When RbLi2PSe4 [I-42m, no. 121] is calculated with r2SCAN+rVV10, the per-atom electron population of the occupied Rb(4p) states is 6.0, the occupied Rb 4p band centre relative to the VBM is -9.90 eV, the per-atom electron population of the occupied P(3p) states is 2.9, the per-atom electron population of the occupied Se(4p) states is 4.8 and the occupied Se 4p band centre relative to the VBM is -1.77 eV.
We ran r²SCAN on Lu2GaSbO7 [Imma, no. 74] and found that its per-atom electron population of the occupied Ga(4p) states is 0.7, its occupied Ga 4p band centre relative to the VBM is -3.62 eV, its per-atom electron population of the occupied Sb(5s) states is 0.7, its occupied Sb 5s band centre relative to the VBM is -8.41 eV, its per-atom electron population of the occupied Sb(5p) states is 1.1 and its occupied Sb 5p band centre relative to the VBM is -5.24 eV.
When La2Ni3RhSb4 [P-4m2, no. 115] is calculated with r²SCAN, the per-atom electron population of the occupied La(5d) states is 2.3, the occupied La 5d band centre relative to E_F is -2.71 eV, the per-atom electron population of the occupied La(4f) states is 0.2, the occupied La 4f band centre relative to E_F is -1.77 eV, the per-atom electron population of the occupied Ni(3d) states is 9.0 and the occupied Ni 3d band centre relative to E_F is -1.97 eV.
When Ca2LaGa3 [Cmmm, no. 65] is calculated with r²SCAN, the per-atom electron population of the occupied La(5d) states is 2.3, the occupied La 5d band centre relative to E_F is -2.09 eV, the per-atom electron population of the occupied La(4f) states is 0.2, the occupied La 4f band centre relative to E_F is -1.07 eV, the per-atom electron population of the occupied Ga(4s) states is 1.4 and the occupied Ga 4s band centre relative to E_F is -5.91 eV.
We ran r²SCAN on Sc2MgPt2 [P4/mbm, no. 127] and found that its per-atom electron population of the occupied Sc(3d) states is 1.8, its occupied Sc 3d band centre relative to E_F is -2.64 eV, its per-atom electron population of the occupied Pt(5d) states is 9.1 and its occupied Pt 5d band centre relative to E_F is -3.69 eV.
We ran r²SCAN on PaON [Pnma] and found that its per-atom electron population of the occupied N(2p) states is 3.7 and its occupied N 2p band centre relative to the VBM is -1.70 eV.
We ran r²SCAN on ZnZr4N3 [P6_3/mmc, no. 194] and found that its per-atom electron population of the occupied Zn(3d) states is 9.9, its occupied Zn 3d band centre relative to E_F is -6.75 eV, its per-atom electron population of the occupied Zr(4d) states is 2.7, its occupied Zr 4d band centre relative to E_F is -3.21 eV, its per-atom electron population of the occupied N(2p) states is 4.1 and its occupied N 2p band centre relative to E_F is -5.22 eV.
We ran r2SCAN+rVV10 on CsAcPo2 [R-3m] and found that its per-atom electron population of the occupied Cs(5p) states is 6.0, its occupied Cs 5p band centre relative to the VBM is -8.40 eV, its per-atom electron population of the occupied Ac(6d) states is 1.8, its occupied Ac 6d band centre relative to the VBM is -1.97 eV, its per-atom electron population of the occupied Ac(5f) states is 0.4 and its occupied Ac 5f band centre relative to the VBM is -1.78 eV.
We ran r²SCAN on Sc2RhSi3 [Cm] and found that its per-atom electron population of the occupied Sc(3d) states is 2.0, its occupied Sc 3d band centre relative to E_F is -2.23 eV, its per-atom electron population of the occupied Rh(4d) states is 8.4, its occupied Rh 4d band centre relative to E_F is -3.32 eV, its per-atom electron population of the occupied Si(3p) states is 2.9 and its occupied Si 3p band centre relative to E_F is -3.96 eV.
When VMoSi [P-62m, no. 189] is calculated with r²SCAN, the per-atom electron population of the occupied V(3d) states is 4.0, the occupied V 3d band centre relative to E_F is -1.90 eV, the per-atom electron population of the occupied Mo(4d) states is 5.4, the occupied Mo 4d band centre relative to E_F is -2.85 eV, the per-atom electron population of the occupied Si(3p) states is 2.9 and the occupied Si 3p band centre relative to E_F is -4.04 eV.
We ran r²SCAN on AuSn2P [R3m] and found that its per-atom electron population of the occupied P(3p) states is 3.6 and its occupied P 3p band centre relative to E_F is -3.54 eV.
When La4IrNSe2 [P2/m, no. 10] is calculated with r2SCAN+rVV10, the per-atom electron population of the occupied N(2p) states is 4.0, the occupied N 2p band centre relative to E_F is -2.69 eV, the per-atom electron population of the occupied Se(4p) states is 4.5 and the occupied Se 4p band centre relative to E_F is -3.74 eV.
We ran r2SCAN+rVV10 on Na2AgYI6 [R3] and found that its per-atom electron population of the occupied Ag(4d) states is 9.9, its occupied Ag 4d band centre relative to the VBM is -2.39 eV, its per-atom electron population of the occupied Y(4d) states is 1.7, its per-atom electron population of the occupied I(5p) states is 5.5 and its occupied I 5p band centre relative to the VBM is -1.35 eV.
When Ba2AuZn4Al3 [P-4m2, no. 115] is calculated with r²SCAN, the per-atom electron population of the occupied Al(3p) states is 3.2 and the occupied Al 3p band centre relative to E_F is -2.07 eV.
We ran r²SCAN on YNi2Ge2 [I4/mmm] and found that its per-atom electron population of the occupied Y(4d) states is 2.1, its occupied Y 4d band centre relative to E_F is -2.77 eV, its per-atom electron population of the occupied Ni(3d) states is 8.9, its occupied Ni 3d band centre relative to E_F is -2.08 eV, its per-atom electron population of the occupied Ge(4s) states is 1.4 and its occupied Ge 4s band centre relative to E_F is -9.41 eV.
We ran r²SCAN on Na5LuMo4O16 [I4_1/a, no. 88] and found that its per-atom electron population of the occupied Lu(5d) states is 1.1, its occupied Lu 5d band centre relative to the VBM is -2.88 eV, its per-atom electron population of the occupied Lu(4f) states is 14, its occupied Lu 4f band centre relative to the VBM is -1.58 eV, its per-atom electron population of the occupied Mo(4d) states is 3.4 and its occupied Mo 4d band centre relative to the VBM is -3.65 eV.
We ran r²SCAN on LaNiAuGe2 [P4/nmm] and found that its per-atom electron population of the occupied La(5d) states is 2.3, its occupied La 5d band centre relative to E_F is -2.82 eV, its per-atom electron population of the occupied La(4f) states is 0.2, its occupied La 4f band centre relative to E_F is -1.96 eV, its per-atom electron population of the occupied Ni(3d) states is 8.8 and its occupied Ni 3d band centre relative to E_F is -2.19 eV.
We ran r²SCAN on Zr5TaRu4 [P4/mmm] and found that its per-atom electron population of the occupied Zr(4d) states is 2.9, its occupied Zr 4d band centre relative to E_F is -2.56 eV, its per-atom electron population of the occupied Ta(5d) states is 4.0, its occupied Ta 5d band centre relative to E_F is -1.53 eV, its per-atom electron population of the occupied Ru(4d) states is 7.4 and its occupied Ru 4d band centre relative to E_F is -2.67 eV.
We ran r²SCAN on Sr2Pt4ZnAl3 [P-4m2, no. 115] and found that its per-atom electron population of the occupied Pt(5d) states is 9.2, its occupied Pt 5d band centre relative to E_F is -3.64 eV, its per-atom electron population of the occupied Zn(3d) states is 10, its occupied Zn 3d band centre relative to E_F is -7.37 eV, its per-atom electron population of the occupied Al(3p) states is 2.3 and its occupied Al 3p band centre relative to E_F is -3.36 eV.
We ran r2SCAN+U on CuMnRuO6 [C2/c, no. 15] and found that its per-atom electron population of the occupied Cu(3d) states is 9.1, its occupied Cu 3d band centre relative to E_F is -3.92 eV, its per-atom electron population of the occupied Mn(3d) states is 4.8, its occupied Mn 3d band centre relative to E_F is -4.46 eV, its per-atom electron population of the occupied Ru(4d) states is 5.5 and its occupied Ru 4d band centre relative to E_F is -4.80 eV.
When TaP3 [Imm2] is calculated with r²SCAN, the per-atom electron population of the occupied Ta(5d) states is 4.1, the occupied Ta 5d band centre relative to E_F is -3.33 eV, the per-atom electron population of the occupied P(3p) states is 3.4 and the occupied P 3p band centre relative to E_F is -4.30 eV.
We ran r²SCAN on Ca5Bi6O8Cl12 [Immm, no. 71] and found that its per-atom electron population of the occupied Cl(3p) states is 5.7 and its occupied Cl 3p band centre relative to the VBM is -1.87 eV.
When NaLiRhF5 [C2/c, no. 15] is calculated with r²SCAN, the per-atom electron population of the occupied Rh(4d) states is 7.1, the occupied Rh 4d band centre relative to the VBM is -2.00 eV, the per-atom electron population of the occupied F(2p) states is 5.6 and the occupied F 2p band centre relative to the VBM is -4.35 eV.
We ran r²SCAN on BaRhSn4 [Cmcm, no. 63] and found that its per-atom electron population of the occupied Sn(5p) states is 2.7 and its occupied Sn 5p band centre relative to E_F is -2.99 eV.